Calculated properties

α-cristobalite SiO2(101) with 4.9 single silanols per nm², reaction O-H* + O-BCl2* → (O)2BCl* + HCl (later ligand exchange; following O-H* + BCl3 → O-BCl2* + HCl; the grafted B is bonded to one O of the surface), 1.63 nm² cell / r²SCAN+rVV10 (remark: this method missed its lab check on barriers) / activation barrier 0.79 eV / Ea,rev (from adsorbed products) 0.67 eV